[r²SCAN+rVV10] Pca2₁ HfO2 with 6.25% Y on cation sites, compensated by vacancies on 1.56% of O sites, (111) thin film, in-plane biaxial strain 0%, one Hf30Y2O63 quasirandom supercell, homogeneous ferroelectric switching along the polar/spacer layer-exchange path: mean anion displacement relative to the cations = 0.537 Å, mean effective charge of an anion over its switching displacement = -1.95 e
[r²SCAN+rVV10] Pca2₁ HfO2 with 12.5% Y on cation sites, compensated by vacancies on 3.12% of O sites, (001) epitaxial film, biaxial strain of 0%, alloy modelled by one Hf28Y4O62 SQS, spatially uniform switching by oxygen transit through the metal planes, via Pbcm: mean anion displacement relative to the cations = 0.757 Å, mean effective charge of an anion over its switching displacement = -2.02 e
[r²SCAN+rVV10] Pca2₁ Hf0.5Zr0.5O2 with 6.25% Al on cation sites and 3.12% F on anion sites, fully relaxed at zero stress, one Hf15Zr15Al2O62F2 special quasirandom structure, uniform switching path that exchanges the polar and spacer layers: mean anion displacement relative to the cations = 0.485 Å, mean effective charge of an anion over its switching displacement = -1.91 e
[r²SCAN+rVV10] polar orthorhombic (Pca21) Hf0.5Zr0.5O2 with Sc on 12.5% of the cation sites and compensating vacancies on 3.12% of the O sites, (001) film at -2% biaxial strain, one quasi-random Hf14Zr14Sc4O62 cell, uniform polarization reversal with oxygen crossing the cation planes, through Pbcm (remark: the polar phase is strongly distorted): mean anion displacement relative to the cations = 0.802 Å, mean effective charge of an anion over its switching displacement = -1.97 e
[r²SCAN+rVV10] Sn-alloyed polar Pca2₁ Hf0.5Zr0.5O2 with Sn on 6.25% of cation sites, (111) thin film, in-plane biaxial strain -2%, one Hf15Zr15Sn2O64 quasirandom supercell, homogeneous ferroelectric switching along the polar/spacer layer-exchange path: mean anion displacement relative to the cations = 0.594 Å, mean effective charge of an anion over its switching displacement = -1.96 e
[r²SCAN+rVV10] wurtzite ZnS with 41.7% Cd on the cation sublattice, σ = 0, Zn28Cd20S48 SQS (one configuration), homogeneous P reversal, wurtzite → h-BN-like → inverted wurtzite: mean anion displacement relative to the cations = 1.614 Å, mean effective charge of an anion over its switching displacement = -1.98 e
[r²SCAN+rVV10] Pca2₁ Hf0.25Zr0.75O2 with 3.12% Mg on cation sites, compensated by vacancies on 1.56% of O sites, fully relaxed at zero stress, one Zr24Hf7MgO63 special quasirandom structure, uniform switching path that exchanges the polar and spacer layers: mean anion displacement relative to the cations = 0.548 Å, mean effective charge of an anion over its switching displacement = -1.96 e
[r²SCAN+rVV10] calcium- and titanium-codoped wurtzite AlN, with 16.7% and 16.7% of cation sites occupied, respectively, (0001) epitaxial film, biaxial strain of -3%, alloy modelled by one Al32Ca8Ti8N48 SQS, spatially uniform P reversal passing through hexagonal BN-like layers: mean anion displacement relative to the cations = 1.292 Å, mean effective charge of an anion over its switching displacement = -2.92 e
[r²SCAN+rVV10] polar orthorhombic (Pca21) HfO2 with Ba on 6.25% of the cation sites and W on 6.25% of the cation sites, stress-free, one quasi-random Hf28Ba2W2O64 cell, uniform polarization reversal with the polar and spacer layers swapping roles: mean anion displacement relative to the cations = 0.559 Å, mean effective charge of an anion over its switching displacement = -1.96 e
[r²SCAN+rVV10] polar orthorhombic (Pca21) ZrO2 with Sc on 9.38% of the cation sites and V on 9.38% of the cation sites, stress-free, one quasi-random Zr26Sc3V3O64 cell, uniform polarization reversal through the tetragonal structure: mean anion displacement relative to the cations = 0.451 Å, mean effective charge of an anion over its switching displacement = -1.99 e
[r²SCAN+rVV10] Pca2₁ ZrO2 with 6.25% Tb on cation sites, compensated by vacancies on 1.56% of O sites, zero pressure, single Zr30Tb2O63 SQS realization, uniform (no nucleation or domain walls) switching via Pbcm with through-plane O displacement past the cations: mean anion displacement relative to the cations = 0.733 Å, mean effective charge of an anion over its switching displacement = -2.01 e
[r²SCAN+rVV10] polar orthorhombic (Pca2_1) HfO2, Y on 12.5% of cation sites, Ti on 6.25% of cation sites, compensating O vacancies on 3.12% of O sites, zero pressure, single Hf26Y4Ti2O62 SQS realization, uniform (no nucleation or domain walls) switching via Pbcm with through-plane O displacement past the cations (remark: the polar phase is strongly distorted): mean anion displacement relative to the cations = 0.759 Å, mean effective charge of an anion over its switching displacement = -2.01 e
[r²SCAN+rVV10] Pca2₁ ZrO2 with Mg on 6.25% and Ta on 12.5% of the cation sites, zero pressure, single Zr26Ta4Mg2O64 SQS realization, uniform (no nucleation or domain walls) switching via Pbcm with through-plane O displacement past the cations: mean anion displacement relative to the cations = 0.714 Å, mean effective charge of an anion over its switching displacement = -2.02 e
[r²SCAN+rVV10] Pca2₁ HfO2 with 6.25% In on cation sites, compensated by vacancies on 1.56% of O sites, +2% biaxially strained (001) film, disorder represented by a single Hf30In2O63 SQS, concerted polarization flip along the tetragonal pathway (remark: the tetragonal structure is no minimum here, so the path may pass by others): mean anion displacement relative to the cations = 0.503 Å, mean effective charge of an anion over its switching displacement = -1.87 e
[r²SCAN+rVV10] Pca2₁ HfO2 with Sr on 6.25% and Mo on 6.25% of the cation sites, fully relaxed at zero stress, one Hf28Sr2Mo2O64 special quasirandom structure, uniform switching path that exchanges the polar and spacer layers: mean anion displacement relative to the cations = 0.561 Å, mean effective charge of an anion over its switching displacement = -1.97 e
[r²SCAN+rVV10] polar orthorhombic (Pca21) ZrO2 with uncompensated vacancies on 1.56% of the O sites, (001) film at -2% biaxial strain, Zr32O63 cell, uniform polarization reversal through the tetragonal structure: mean anion displacement relative to the cations = 0.625 Å, mean effective charge of an anion over its switching displacement = -2.04 e